With HSE06, we obtain for the (110) facet of ordered Sr$_{0.8}$Ca$_{0.2}$O (I4/m) (22.6 Å film) a calculated energy gap of 3.35 eV.
Calculations on Cd$_3$S$_2$SeTe$_3$Zn$_3$ (Cm) with LDA+U yield a calculated energy gap of 0.40 eV.
Calculations on Fe$_2$HfSi$_2$ (Pbcm) with TM yield a calculated energy gap of 0.00 eV.
With HSE06, we obtain for the (100) facet of Ge$_3$Ru$_4$Ti (I4/mmm) (6.4 Å film) a calculated energy gap of 0.00 eV.
Calculations on the (100) facet of AgAuIn (P4/nmm) (8.9 Å film) with BEEF-vdW yield a calculated energy gap of 0.00 eV.
With HSE06+D3, we obtain for a sheet of ordered In$_{0.5}$Ga$_{0.5}$Se (Pmm2) (2 layers) a calculated energy gap of 2.06 eV.
Calculations on PdPtSc$_2$ (Fm$\bar{3}$m) with MS-PBEl yield a calculated energy gap of 0.00 eV.
Calculations on BaSrAgBi (F-43m) with HSEsol yield a calculated energy gap of 0.25 eV.
With HSEsol, we obtain for Nb$_9$Ta$_2$ (C2/m) a calculated energy gap of 0.00 eV.
With HSE03, we obtain for the (10-10) surface of La3AgAl3Ge2 (P-62m) (6.3 Å film) a calculated energy gap of 0.00 eV.
Calculations on the (0001) surface of MnNi3 (P63/mmc) (4.0 Å film) with HSE06 yield a calculated energy gap of 0.00 eV. Experimentally, bulk MnNi3 (ordered fcc, Pm-3m) has a band gap of 0 eV (metallic, no gap).
Calculations on the (110) facet of Mo$_3$Ti (Fm$\bar{3}$m) (4.4 Å film) with r2SCAN yield a calculated energy gap of 0.00 eV.
Calculations on AlAsB$_2$P$_2$ (I$\bar{4}$m2) with HSE12 yield a calculated energy gap of 1.58 eV.
With HSE06, we obtain for the (110) facet of GaIrMgTi (F$\bar{4}$3m) (10.9 Å film) a calculated energy gap of 0.00 eV.
Calculations on the (010) facet of Au$_5$Pd$_4$ (Immm) (8.5 Å film) with LDA yield a calculated energy gap of 0.00 eV.
With HSE06, we obtain for the (11-20) surface of BaMgAuAg (R3m) (4.7 Å film) a calculated energy gap of 0.00 eV.